When the aqueous cleavage of the Si-Ge bond of SiH2F-GeH3 (a cluster model of SiGe) by F⁻ (3 further explicit waters, etchant at 1 mol/L, associative path) is calculated with r²SCAN-D4/SMD//B3LYP-D4 (remark: this method missed its lab check; the change with temperature is unreliable; ωB97M-V's barriers for Ge and SiGe are far above those from measured etch rates), the log₁₀(k_TST/s⁻¹) per bond (80 °C, [etchant] = 1 M) is 6.6.
We ran ωB97M-V/C-PCM//B3LYP-D4 on Si–C bond cleavage in the SiC or SiCO cluster model SiF3-CH2Si(OH)3 by HF in aqueous solution (3 additional explicit water molecules, 1 M etchant, associative mechanism) (remark: this method missed its lab check; the change with temperature is unreliable) and found that its log₁₀(k_TST/s⁻¹) per bond (80 °C, [etchant] = 1 M) is -9.9.
When the aqueous CH3C(O)OOH oxidation of Si-C in Si(OSiH3)2(OH)-CH3, a cluster model for low-k organosilicate glass (stepwise oxidation mechanism, 3 additional explicit waters, etchant concentration 1 mol/L) is calculated with r²SCAN-D4/SMD//B3LYP-D4 (remark: this method missed its lab check; the change with temperature is unreliable), the log₁₀(k_TST/s⁻¹) per bond (80 °C, [etchant] = 1 M) is -3.2.
We ran ωB97M-V/C-PCM//B3LYP-D4 on the aqueous oxidation of the Si-Ge bond of SiH(OH)2-GeH3 (a cluster model of SiGe) by ClO⁻ (3 further explicit waters, etchant at 1 mol/L, multistep oxidation) (remark: this method missed its lab check; the change with temperature is unreliable; only the oxidant's O transfer was searched, and its Cl transfer may be much faster; ωB97M-V's barriers for Ge and SiGe are far above those from measured etch rates) and found that its log₁₀(k_TST/s⁻¹) per bond (80 °C, [etchant] = 1 M) is 6.2.
When the aqueous cleavage of the Hf-O bond of Hf(OH)3-OZr(OH)3 (a cluster model of doped or mixed HfO2) by HF (3 further explicit waters, etchant at 1 mol/L, a path on which the metal first binds the new group) is calculated with LC-ωPBE-D3(BJ)/SMD//B3LYP-D4 (remark: this method missed its lab check; the change with temperature is unreliable; the metal has fewer neighbors than in many solids, so may react far more easily than its film; the metal may hold too few waters; ωB97M-V's barriers on metals are below measured ones; forms with a further bridge, which can be much lower, were left out), the log₁₀(k_TST/s⁻¹) per bond (80 °C, [etchant] = 1 M) is 5.0.
When the aqueous cleavage of the Si-H bond of Si(SiH3)(OH)2-H (a cluster model of silicon) by F⁻ with NH4⁺ (3 further explicit waters, etchant at 1 mol/L, its parts already together, associative path) is calculated with r²SCAN-D4/SMD//B3LYP-D4 (remark: this method missed its lab check; the change with temperature is unreliable), the log10 of the per-bond transition state theory rate in s⁻¹ at 80 °C with 1 M preformed etchant complex is 5.2.
When aqueous-phase rupture of the Zr–N linkage in ZrF3-NHZr(OH)3, a molecular model of surface-oxidised zirconium nitride, by HF together with H3O⁺ (reactants plus 3 explicit H2O, preformed etchant complex conc. 1 M, incoming group attaches to the metal first) is calculated with PBE0-D3(BJ)/SMD//B3LYP-D4 (remark: this method missed its lab check; the change with temperature is unreliable; the metal has fewer neighbors than in many solids, so may react far more easily than its film; the metal may hold too few waters; ωB97M-V's barriers on metals are below measured ones; forms with a further bridge, which can be much lower, were left out), the log10 of the per-bond transition state theory rate in s⁻¹ at 80 °C with 1 M preformed etchant complex is 5.1.
When H2O attack on the Si–Si bond of the silicon model cluster SiH3–SiH3 in aqueous solution (associative route in pure H₂O, 4 explicit waters in addition to the reactants) is calculated with r²SCAN-D4/SMD//B3LYP-D4 (remark: this method missed its lab check; the change with temperature is unreliable), the log10 k (Eyring, per bond, k in s⁻¹, 80 °C, pure water) is -6.2 and the log10 k (Eyring, per bond, k in s⁻¹, 160 °C, pure water) is -4.2.
When the Ge-Ge bond of the germanium cluster model GeH(GeH3)2-GeH3 undergoing oxidation by H2O2 plus HF in aqueous solution (microsolvated by 3 additional waters, 1 M etchant with its components preassociated, oxidation in a single step) is calculated with ωB97M-V/C-PCM//B3LYP-D4 (remark: this method missed its lab check; the change with temperature is unreliable; B3LYP-D4 and ωB97M-V disagree, so the saddle may be misplaced; probably too high, as this functional overestimates saddles with a long O-O bond; ωB97M-V's barriers for Ge and SiGe are far above those from measured etch rates), the log10 of the per-bond transition state theory rate in s⁻¹ at 80 °C with 1 M preformed etchant complex is -12.8.
When Si–Ge bond oxidation in SiF3-Ge(SiH3)3 (SiGe model cluster) by aqueous HO2⁻ (stepwise oxidation mechanism, 3 additional explicit waters, etchant concentration 1 mol/L) is calculated with ωB97M-V/C-PCM//B3LYP-D4 (remark: this method missed its lab check; the change with temperature is unreliable; ωB97M-V's barriers for Ge and SiGe are far above those from measured etch rates), the log₁₀(k_TST/s⁻¹) per bond (80 °C, [etchant] = 1 M) is 7.6.
When H2O2-induced Ge–Si bond oxidation in aqueous medium for a cluster mimicking SiGe beneath a native oxide film (Ge(OSiH3)2(SiH3)-SiH3) (stepwise oxidation mechanism, 3 additional explicit waters, etchant concentration 1 mol/L) is calculated with r²SCAN-D4/SMD//B3LYP-D4 (remark: this method missed its lab check; the change with temperature is unreliable; ωB97M-V's barriers for Ge and SiGe are far above those from measured etch rates), the log₁₀(k_TST/s⁻¹) per bond (80 °C, [etchant] = 1 M) is 0.3.
When the aqueous cleavage of the Si-C bond of Si(OH)3-C6H5 (a cluster model of a low-k film, as made or after a plasma) by HF2⁻ (3 additional explicit water molecules, 1 M etchant, associative mechanism) is calculated with PBE0-D3(BJ)/SMD//B3LYP-D4 (remark: this method missed its lab check; the change with temperature is unreliable), the log₁₀(k_TST/s⁻¹) per bond (80 °C, [etchant] = 1 M) is -6.8.
When the aqueous cleavage of the Sc-N bond of Sc(OH)2(H2O)-NHSc(OH)2(H2O) (a cluster model of ScN) by acid hydrolysis with H3O⁺ (3 further explicit waters, etchant at 1 mol/L, hydrolysis) is calculated with PBE0-D3(BJ)/SMD//B3LYP-D4 (remark: this method missed its lab check; the change with temperature is unreliable; the metal has fewer neighbors than in many solids, so may react far more easily than its film; the metal may hold too few waters; ωB97M-V's barriers on metals are below measured ones; forms with a further bridge, which can be much lower, were left out), the log₁₀(k_TST/s⁻¹) per bond (80 °C, [etchant] = 1 M) is 5.4 and the log₁₀(k_TST/s⁻¹) per bond (160 °C, [etchant] = 1 M) is 6.6.
We ran LC-ωPBE-D3(BJ)/SMD//B3LYP-D4 on the aqueous cleavage of the Hf-N bond of HfF3-NH2 (a cluster model of the oxidised surface of a nitride of Hf) by H3PO4 (3 further explicit waters, etchant at 1 mol/L, a path on which the metal first binds the new group) (remark: this method missed its lab check; the change with temperature is unreliable; the metal has fewer neighbors than in many solids, so may react far more easily than its film; the metal may hold too few waters; ωB97M-V's barriers on metals are below measured ones) and found that its log₁₀(k_TST/s⁻¹) per bond (80 °C, [etchant] = 1 M) is 4.5 and its log₁₀(k_TST/s⁻¹) per bond (160 °C, [etchant] = 1 M) is 5.9.
We ran r²SCAN-D4/SMD//B3LYP-D4 on peroxyacetic acid oxidation of the Si-Si bond in SiF3-Si(SiH3)2GeH3, a cluster model of SiGe, in water (stepwise oxidation mechanism, 3 additional explicit waters, etchant concentration 1 mol/L) (remark: this method missed its lab check; the change with temperature is unreliable) and found that its log₁₀(k_TST/s⁻¹) per bond (80 °C, [etchant] = 1 M) is 7.5.
When the SiH3-SiH3 silicon cluster model with its Si-Si bond oxidized by HO2⁻ in aqueous solution (stepwise oxidation mechanism, 6 additional explicit waters, etchant concentration 1 mol/L) is calculated with PBE0-D3(BJ)/SMD//B3LYP-D4 (remark: this method missed its lab check; the change with temperature is unreliable), the log₁₀(k_TST/s⁻¹) per bond (80 °C, [etchant] = 1 M) is 3.1.